DFT results

We ran GGA-PBEsol on Cu2GaAlSe3S (P1) and found that its energy of formation is -0.58 eV/atom.
When Sc2InGaO6 (P-3m1) is calculated with SG4, the elastic constant C13 is 85.62 GPa, the elastic constant C33 is 261.1 GPa, the elastic constant C44 is 62.96 GPa, the Poisson's ratio (Hill average) is 0.380, the longitudinal speed of sound in a polycrystal is 6.665 km/s and the transverse speed of sound in a polycrystal is 2.930 km/s.
When InGa3Te2Se2 (R3m) (-0.5% (0001) biaxial strain) is calculated with r²SCAN+D4, the computed band gap is 0.64 eV.
We ran HSE06 on Ta3Mo (Immm) (at the lattice parameters of Zr3Mo) (remark: without LO-TO splitting) and found that its top optical phonon is 165 cm-1.
When RaMgBiH (P3m1) is calculated with PET-MAD-S 1.6 (machine-learned potential), the volume is 29.4 Å³/atom.
When Li2CdZnAs2 (R3m) is calculated with HSE06, the computed smallest direct gap is 1.025 eV and the hole mass (harmonic mean over directions) is 0.160 m_e.
When Rb2CdZn2O4 (C2/m) is calculated with LDA (remark: doubtful), the hole mass (harmonic mean over directions) is 1.534 m_e.
We ran PET-MAD-S 1.6 (machine-learned potential) on Na2NiZnO4 (P2/m) (-2.4% axial strain in the [100] direction) and found that its lowest optical phonon at the zone centre (negative if imaginary) is 161.5 cm⁻¹.
We ran PET-OMAD-S (machine-learned potential) on Nb8Cu3Ag (I4mm) and found that its transverse speed of sound in a polycrystal is 2.032 km/s and its elastic Debye temperature is 270.8 K.
When Ga2Al2As3Sb (Cmm2) (+1% axial strain in the [010] direction) is calculated with MACE-MPA-0 (machine-learned potential), the lowest optical phonon at the zone centre (negative if imaginary) is 69.58 cm⁻¹.
When PdIn (R-3m) is calculated with HSE06, the volume is 17.5 Å³/atom.
When HfP2O6F2 (P-3m1) is calculated with r²SCAN+D3(BJ), the energy of formation is -2.99 eV/atom.
When CdCo3O4 (R-3m) is calculated with PET-OMat-S (machine-learned potential) (remark: not the ground state), the shear modulus (Hill average) is 57.92 GPa, the Young's modulus (Hill average) is 153.8 GPa, the elastic constant C11 is 227.9 GPa, the elastic constant C12 is 112.6 GPa, the elastic constant C13 is 108.2 GPa and the elastic constant C33 is 225.8 GPa.
We ran MACE-MPA-0 (machine-learned potential) on Sr2MgIn3 (Cm) and found that its energy of formation is -0.41 eV/atom.
When SrCaNi2Zn (Imm2) is calculated with AM05, the density of states within about 0.2 eV of the Fermi level is 0.539 states/eV per atom.
When Rh2PdAl (I4/mmm) is calculated with GGA-PBEsol, the density of states within about 0.2 eV of the Fermi level is 1.220 states/eV per atom, the mean Fermi velocity is 2.355 10⁵ m/s, the shear modulus (Hill average) is 78.92 GPa, the Young's modulus (Hill average) is 211.9 GPa, the elastic constant C11 is 286.6 GPa and the elastic constant C12 is 187.6 GPa.
We ran GGA-PBEsol on YRu2P2 (I4/mmm) and found that its resistivity times mean free path, ρλ (along c) is 11.51 10⁻¹⁶ Ω m².
When Cu3Au-type Pt3Sn (+2% biaxial strain in (001), no Poisson relaxation) is calculated with r²SCAN (remark: without LO-TO splitting), the top optical phonon is 154 cm-1.
We ran BLYP on ordered Ta0.5Nb0.5Mo4 (P-1) and found that its computed band gap is 0.00 eV.
When YCuMnGe2 (I-4m2) (under uniaxial strain of +1.5% in the [110] direction, other dimensions fixed) is calculated with r²SCAN (remark: without LO-TO splitting), the top optical phonon is 255 cm-1.
We ran LAK on Li6OTe2 (Fm-3m) (remark: doubtful: the cell isn't fully relaxed) and found that its computed smallest direct gap is 2.239 eV.
We ran rev-vdW-DF2 on LaZn3 (Pmmn) and found that its density of states within about 0.2 eV of the Fermi level is 0.731 states/eV per atom.
When Ni6In2N (Fm-3m) is calculated with HISS, the lowest optical phonon at the zone centre (negative if imaginary) is 98.60 cm⁻¹.
When ScTiRuFe (F-43m) (at the lattice parameters of ScZrRuFe) is calculated with LDA, the density of states within about 0.2 eV of the Fermi level is 0.991 states/eV per atom, the mean Fermi velocity is 3.272 10⁵ m/s, the spin polarisation near the Fermi level is -37.70 % and the largest spin moment on one atom is 0.438 μB.